Simulation summary

WRuIr2O8 (space group No. 35); r²SCAN; lattice constant a: 6.452 Å; lattice constant b: 6.559 Å; lattice constant c: 6.203 Å
Ba6Ni5O15 (space group No. 155), Ni-site Pd (site 2 of 3), substituted fraction x = 1/5; r²SCAN; lattice constant a: 9.955 Å; lattice constant c: 12.94 Å; mean distance from the doped site to its 6 nearest neighbours: 2.015 Å; change in volume per atom: 2.127 %
MoCr7 (space group No. 166), Cr-site Fe (site 3 of 3), substituted fraction x = 1/28; r²SCAN (remark: doubtful: the cells may be in different spin or electronic states, so their differences needn't come from the stated change); lattice constant a: 8.422 Å; lattice constant c: 10.33 Å; mean distance from the doped site to its 14 nearest neighbours: 2.742 Å; change in volume per atom: 11.02 %
SnGe5C2 (space group Cm); r²SCAN; lattice constant a: 12.04 Å; lattice constant b: 3.708 Å; lattice constant c: 6.504 Å